When chlorine at an interstitial site in ferroelectric orthorhombic ZrO$_2$ is calculated with r²SCAN with HSE06 band edges (remark: a lower state may be missing; the guest may have taken a host atom's site; such peaks were too low in GaN), the luminescence band maximum for radiative capture of an electron by the defect with charge 0 is 2.27 eV.
When Zr on Al's site in zinc-blende AlAs (F-43m) is calculated with r²SCAN with HSE06 band edges + a polaron self-interaction correction (remark: such peaks were too low in GaN; this method missed its lab check on levels), the PL peak position for radiative hole capture by the 0 charge state is 1.33 eV.
We ran r²SCAN+rVV10 with HSE06 band edges + a polaron self-interaction correction on boron substituting for germanium in cristobalite-like GeSe$_2$ (I$\bar{4}$2d, #122) (remark: a charge may not be stable; such peaks were too low in GaN; this method missed its lab check on levels) and found that its luminescence band maximum for radiative capture of an electron by the defect with charge 0 is 1.26 eV.
We ran r²SCAN with HSE06 band edges + a polaron self-interaction correction on gadolinium substituting for hafnium in orthorhombic HfZrO$_4$ (Cmmm, #65) (remark: such peaks were too low in GaN; this method missed its lab check on levels) and found that its luminescence band maximum for radiative capture of an electron by the defect with charge 0 is 3.43 eV.
We ran r²SCAN with HSE06 band edges on substitutional sulfur in cubic diamond (C) (remark: an unsure finite-size correction; such peaks were too low in GaN) and found that its luminescence band maximum for radiative capture of an electron by the defect with charge +2 is 2.39 eV.
When interstitial Cu in rhombohedral YOF (R-3m) is calculated with r²SCAN with HSE06 band edges (remark: a lower state may be missing; such peaks were too low in GaN), the luminescence band maximum for radiative capture of an electron by the defect with charge +2 is 3.84 eV.
When lithium substituting for indium in rhombohedral ZnInGaO$_4$ (R3m, #160) is calculated with r²SCAN with HSE06 band edges + a polaron self-interaction correction (remark: such peaks were too low in GaN), the luminescence band maximum for radiative capture of an electron by the defect with charge -1 is 0.76 eV.
We ran r²SCAN with HSE06 band edges on chlorine substituting for carbon in zinc-blende SiC (remark: an unsure finite-size correction; such peaks were too low in GaN) and found that its PL peak position for radiative hole capture by the +2 charge state is 1.31 eV.
When interstitial Ru in BN (F-43m) is calculated with r²SCAN with HSE06 band edges (remark: a lower state may be missing; an unsure finite-size correction; a charge may not be stable; such peaks were too low in GaN), the PL peak position for radiative hole capture by the +1 charge state is 2.97 eV.
When hydrogen at an interstitial site in monoclinic As$_2$Se$_3$ is calculated with r²SCAN+rVV10 with HSE06 band edges (remark: a lower state may be missing; such peaks were too low in GaN), the luminescence band maximum for radiative capture of an electron by the defect with charge 0 is 0.81 eV.
When Cr on Nb's site in ferroelectric LiNbO3 (R3c) is calculated with r²SCAN with HSE06 band edges (remark: a charge may not be stable; such peaks were too low in GaN; this method missed its lab check on levels), the luminescence band maximum for radiative capture of an electron by the defect with charge 0 is 1.50 eV.
When carbon substituting for sulfur in 1T-HfS$_2$ is calculated with r²SCAN+rVV10 with HSE06 band edges (remark: such peaks were too low in GaN), the luminescence band maximum for radiative capture of an electron by the defect with charge +1 is 0.58 eV.
When cobalt substituting for cadmium in wurtzite CdS (P6$_3$mc, #186) is calculated with r²SCAN+rVV10 with HSE06 band edges (remark: such peaks were too low in GaN; this method missed its lab check on levels), the luminescence band maximum for radiative capture of an electron by the defect with charge +1 is 1.74 eV.
When indium substituting for hafnium in orthorhombic HfO$_2$ (Pca2$_1$, #29) is calculated with r²SCAN with HSE06 band edges + a polaron self-interaction correction (remark: a charge may not be stable; such peaks were too low in GaN; this method missed its lab check on levels), the luminescence band maximum for radiative capture of an electron by the defect with charge 0 is 4.16 eV.
We ran r²SCAN with HSE06 band edges on ruthenium substituting for lead in macedonite (PbTiO$_3$) (remark: such peaks were too low in GaN) and found that its luminescence band maximum for radiative capture of an electron by the defect with charge +1 is 0.78 eV.
When magnesium substituting for yttrium in monoclinic YAl$_3$N$_4$ (Cm, #8) (alloy with ordered site occupancies) is calculated with r²SCAN with HSE06 band edges (remark: such peaks were too low in GaN; this method missed its lab check on levels), the luminescence band maximum for radiative capture of an electron by the defect with charge 0 is 1.86 eV.
We ran r²SCAN with HSE06 band edges on hydrogen at an interstitial site in alpha-Al$_2$O$_3$ (remark: such peaks were too low in GaN) and found that its PL peak position for radiative hole capture by the -1 charge state is 2.83 eV.
When nickel at an interstitial site in zinc-blende AlSb is calculated with r²SCAN+rVV10 with HSE06 band edges (remark: a lower state may be missing; such peaks were too low in GaN), the PL peak position for radiative hole capture by the -2 charge state is 1.21 eV.
We ran r²SCAN+rVV10 with HSE06 band edges on tungsten substituting for arsenic in alpha-As$_2$Te$_3$ (4i Wyckoff site, 6 Te neighbours, mean distance 2.87 Å) (remark: a charge may not be stable; such peaks were too low in GaN; this method missed its lab check on levels) and found that its luminescence band maximum for radiative capture of an electron by the defect with charge +2 is 0.47 eV.
When titanium at an interstitial site in hexagonal La$_2$O$_3$ (P$\bar{3}$m1, #164) is calculated with r²SCAN with HSE06 band edges (remark: a lower state may be missing; such peaks were too low in GaN), the PL peak position for radiative hole capture by the +2 charge state is 1.45 eV.
When tin substituting for lithium in LiNbO3-type LiTaO$_3$ is calculated with r²SCAN with HSE06 band edges (remark: such peaks were too low in GaN), the PL peak position for radiative hole capture by the +1 charge state is 2.38 eV.
When iron substituting for molybdenum in 2H-MoS$_2$ is calculated with r²SCAN+rVV10 with HSE06 band edges (remark: such peaks were too low in GaN; this method missed its lab check on levels), the luminescence band maximum for radiative capture of an electron by the defect with charge 0 is 0.51 eV.
When iron at an interstitial site in hexagonal GaN is calculated with r²SCAN with HSE06 band edges (remark: a lower state may be missing; such peaks were too low in GaN), the PL peak position for radiative hole capture by the +1 charge state is 1.09 eV.
We ran r²SCAN with HSE06 band edges on phosphorus at an interstitial site in monoclinic InAl$_7$N$_8$ (Cm, #8) (alloy with ordered site occupancies) (remark: a lower state may be missing; such peaks were too low in GaN) and found that its PL peak position for radiative hole capture by the 0 charge state is 1.57 eV.
When iridium substituting for silicon in alpha-Si$_3$N$_4$ (6c Wyckoff site, 4 N neighbors, mean distance 1.74 Å) is calculated with r²SCAN with HSE06 band edges (remark: such peaks were too low in GaN), the PL peak position for radiative hole capture by the -1 charge state is 2.56 eV.
When chlorine at an interstitial site in wurtzite BeO (P6$_3$mc, #186) is calculated with r²SCAN with HSE06 band edges (remark: a lower state may be missing; the guest may have taken a host atom's site; such peaks were too low in GaN), the luminescence band maximum for radiative capture of an electron by the defect with charge 0 is 2.79 eV.
When chlorine substituting for oxygen in tetragonal ZrSiO$_4$ (I4$_1$/amd, #141) is calculated with r²SCAN with HSE06 band edges (remark: such peaks were too low in GaN; this method missed its lab check on levels), the PL peak position for radiative hole capture by the -1 charge state is 3.12 eV.
When tantalum substituting for zinc in cubic ZnTe (F$\bar{4}$3m, #216) is calculated with r²SCAN+rVV10 with HSE06 band edges (remark: a charge may not be stable; such peaks were too low in GaN), the PL peak position for radiative hole capture by the 0 charge state is 1.43 eV.
We ran r²SCAN with HSE06 band edges on molybdenum substituting for dysprosium in bixbyite Dy$_2$O$_3$ (lattice site of multiplicity 8 and Wyckoff letter a, bonded to 6 O, bond lengths averaging 2.28 Å) (remark: such peaks were too low in GaN) and found that its PL peak position for radiative hole capture by the +1 charge state is 1.89 eV.
We ran r²SCAN with HSE06 band edges on hydrogen substituting for arsenic in cubic BAs (remark: a lower state may be missing; such peaks were too low in GaN) and found that its PL peak position for radiative hole capture by the -1 charge state is 0.85 eV.
We ran r²SCAN with HSE06 band edges + a polaron self-interaction correction on tungsten substituting for indium in c-In$_2$O$_3$ (Wyckoff position 24d, coordinated by 6 O at an average distance of 2.19 Å) (remark: a lower state may be missing; such peaks were too low in GaN) and found that its PL peak position for radiative hole capture by the +2 charge state is 1.16 eV.
We ran r²SCAN+rVV10 with HSE06 band edges on chromium substituting for tungsten in 2H-WSe$_2$ (P6$_3$/mmc, #194) (remark: a lower state may be missing; such peaks were too low in GaN; this method missed its lab check on levels) and found that its PL peak position for radiative hole capture by the -1 charge state is 0.89 eV.